At the PBEsol level, ScAgSe<sub>2</sub> (P-3m1, #164) shows an electron band mass of 0.40 m_0.
According to r²SCAN+D3(BJ), Mo<sub>3</sub>S<sub>4</sub>Se<sub>2</sub> (Cm, #8) (at 4 GPa) (remark: doubtful) has an electron band mass of 0.58 m_0.
According to PBEsol, YNbSe<sub>4</sub> (I4<sub>1</sub>/a, #88) has a computed E<sub>g</sub> (direct) of 0.340 eV.
At the HSE06 level, MgMoN<sub>2</sub> (P6<sub>3</sub>mc, #186) shows a computed band-gap energy of 0.97 eV.
According to LAK, LaAlHfO5 (C2/c) has an E<sub>form</sub> of -3.63 eV/atom.
At the mBJ level, Ba<sub>4</sub>Al<sub>6</sub>O<sub>12</sub>Se (I-43m, #217) (remark: doubtful) shows a hole eff. mass (directional harmonic avg.) of 7.369 m_0.
According to LC-ωPBE, C<sub>2</sub>H<sub>6</sub>S<sub>2</sub> (P2<sub>1</sub>2<sub>1</sub>2<sub>1</sub>, #19) has a computed band-gap energy of 10.96 eV.
At the PBEsol level, Ti<sub>2</sub>TaMoC<sub>3</sub> (P-1, #2) (P-1 order with 60% unlike pairs) shows a cell volume per atom of 11.6 A^3/atom.
According to r²SCAN, Hg<sub>2</sub>SiTe<sub>4</sub> (Aem2, #39) (remark: doubtful: it includes the strain energy of another functional's geometry) has an E<sub>form</sub> of -0.11 eV/atom.
According to AM05, SnC<sub>9</sub>Si<sub>2</sub> (P-4m2, #115) (+1.2% uniaxial strain along [110]) has a density of states within about 0.4 eV of the Fermi energy of 0.059 states/eV per atom.
According to PET-OMat-S (machine-learned potential), TaFe<sub>6</sub>In (P4/mmm, #123) (remark: without LO-TO splitting) has a highest Γ-point phonon frequency of 278 cm^-1.
At the r²SCAN level, K2NaSbO4 (I-4) shows an electron band mass of 0.48 m_0.
According to HSE06+D3, C<sub>7</sub>H<sub>5</sub>N<sub>3</sub>S<sub>6</sub> (P-1, #2) has a calculated density of 1.801 g/cm³, a mean distance to the closest neighbouring atom of 1.359 Å, an a-axis lattice constant of 8.613 Å, a unit-cell parameter b of 9.301 Å, a lattice parameter c of 9.396 Å and an average first-shell bond length around the S site of 1.661 Å.
At the SevenNet-0 (machine-learned potential) level, Mg3Y4Co2 (P2/m) (-0.75% uniaxial strain along [100]) shows a cell volume per atom of 23.9 A^3/atom.
At the HSE03 level, CaAg<sub>2</sub>Ge<sub>2</sub> (I4/mmm, #139) shows a computed band-gap energy of 0.00 eV.
According to PBEsol, Sr<sub>4</sub>Hf<sub>3</sub>RuO<sub>12</sub> (P4/mmm, #123) (on the lattice of Ba4Hf3RuO12) has a net magnetization of 0.08 Bohr magnetons per atom.